a-InGaZnO₄, O atom (bonded to 1 In, 1 Ga and 2 Zn; 3.28 Å from the defect) at an O vacancy holding two H (charge 0; as two H on metals; the missing O was bonded to 1 In, 1 Ga and 1 Zn; nearest metals Ga at 1.9 Å, Zn at 2.3 Å, In at 2.5 Å, Ga at 2.8 Å and Ga at 3.1 Å) by r²SCAN (remark: such values missed their lab check; a learned potential made the glass; includes a lasting rearrangement of the glass) -> quadrupole coupling C_Q of ¹⁷O 1.06 MHz, field-gradient asymmetry η 0.58